HSE06 hybrid DFT predicts that a (010)-oriented surface of Ga₂TiF₈ (C2/m) (6.9 Å slab) has an electron affinity of 3.82 eV. MS0 predicts that Al₄Ga₂In₃ScN₁₀ (C2) (remark: doubtful) has a hole mass (harmonic mean over directions) of 0.941 m_e. DFT (PBEsol) predicts that Pt₄TiZr₂Si₄ (Immm) has a density of states within about 0.4 eV of the Fermi level of 0.397 states/eV per atom, a shear modulus (Hill average) of 89.67 GPa, a Young's modulus (Hill average) of 233.8 GPa, a highest zone-centre vibration of the computed cell of 470.0 cm⁻¹, an energy of mixing from Zr3Pt4Si4 and Ti3Pt4Si4 in the Immm structure of 44.97 meV/atom and a Poisson's ratio (Hill average) of 0.304. HSE06 hybrid DFT predicts that the point defect Ga(Al)⁰ (site 5 of 5) in Al₅GaP₂As₄ (P3m1) (48-atom cell, μi = μi(pure element)) (remark: doubtful: it includes the strain energy of another functional's geometry) has a formation energy of 0.43 eV. DFT (PBEsol) predicts that a (112̄0)-oriented surface of ZrAl₂PbO₆ (P3̄m1) (6.9 Å slab) has a computed smallest direct gap of 1.424 eV. DFT (PBEsol) predicts that the point defect V(Y)⁰ in CuNi₄Y₂P₃ (P4̄m2) (40-atom supercell) has a density of states within about 0.4 eV of the Fermi level of 0.547 states/eV per atom. SG4 gives a (101̄0)-oriented surface of InMgCa (P6̄2m) (13.8 Å slab) a work function of 3.05 eV. DFT (PBEsol) predicts that the (100) surface of BaZnTiSe4 (P4/nbm) (8.1 Å film) has an electron affinity of 4.10 eV.